Simulation summary

Compound; Space group; System; Theory; Remark; Result
ordered Ga0.5Al0.5P; P3m1; (11-20) biaxial strain, ε = +2.4%; GGA-PBE; -; "directional harmonic mean hole mass ⟨1/m_h*⟩⁻¹ 0.281 m0; strain energy 12.32 meV atom⁻¹; avg. in-plane stress (+ = tension) 3.926 GPa"
K2TlScBr6; Fm-3m; at 8 GPa; GGA-PBEsol; -; directional harmonic mean hole mass ⟨1/m_h*⟩⁻¹ 0.377 m0
ordered Sn0.5Ge0.5O; Cm; -; DFT-LDA; -; directional harmonic mean hole mass ⟨1/m_h*⟩⁻¹ 1.046 m0
Ba3ZrSn2O9; P4/mmm; -; r²SCAN; -; "directional harmonic mean hole mass ⟨1/m_h*⟩⁻¹ 1.822 m0; Hill shear modulus 101.5 GPa; Young's modulus E in the Hill approximation 251.3 GPa; ν (Hill average) 0.238; longitudinal sound velocity v_l (polycrystalline) 6.580 km/s"
Rb4HgP2; R-3m; lattice parameters set to K4HgP2 values; DFT-LDA; -; directional harmonic mean hole mass ⟨1/m_h*⟩⁻¹ 1.367 m0
ordered MgSn0.5Ge0.5N2; Pc; under uniaxial strain of +1% in the [001] direction; GGA-PBE; -; directional harmonic mean hole mass ⟨1/m_h*⟩⁻¹ 0.520 m0
MgS; P63mc; -; GGA-PBEsol; -; directional harmonic mean hole mass ⟨1/m_h*⟩⁻¹ 0.741 m0
pyrochlore Y2Mn2O7; -; under uniaxial strain of -0.75% in the [001] direction; GGA-PBEsol; doubtful; directional harmonic mean hole mass ⟨1/m_h*⟩⁻¹ 1.948 m0
ordered Sc0.6In0.4N; R-3m; under uniaxial strain of -1% in the [0001] direction; GGA-PBEsol; -; "directional harmonic mean hole mass ⟨1/m_h*⟩⁻¹ 0.394 m0; strain energy 1.350 meV atom⁻¹; uniaxial tensile stress (negative in compression) -3.464 GPa"
MgPb2S3; Pmn21; -; DFT-LDA; doubtful; directional harmonic mean hole mass ⟨1/m_h*⟩⁻¹ 0.373 m0
Ge2N2O; Cmc21; under uniaxial strain of -0.5% in the [001] direction; vdW-DF-C09; -; "directional harmonic mean hole mass ⟨1/m_h*⟩⁻¹ 1.540 m0; strain energy 0.206 meV atom⁻¹; uniaxial tensile stress (negative in compression) -1.024 GPa"
LiCu3O2; R-3m; P = 2.5 GPa; PBE+D3(BJ); -; directional harmonic mean hole mass ⟨1/m_h*⟩⁻¹ 0.527 m0
Hf3SiO8; Immm; -2.25% biaxial strain in the (100) plane; r²SCAN; -; "directional harmonic mean hole mass ⟨1/m_h*⟩⁻¹ 1.658 m0; strain energy 16.26 meV atom⁻¹; avg. in-plane stress (+ = tension) -10.35 GPa"
Sc2Se2Te; -; free-standing 2D crystal, isotropic in-plane strain of +3.6%; DFT-LDA; -; directional harmonic mean hole mass ⟨1/m_h*⟩⁻¹ 0.188 m0
Ge2BiAlS5; P3m1; -; DFT-LDA; -; directional harmonic mean hole mass ⟨1/m_h*⟩⁻¹ 0.811 m0
InAlO3; R32; -; DFT-LDA; doubtful; directional harmonic mean hole mass ⟨1/m_h*⟩⁻¹ 1.622 m0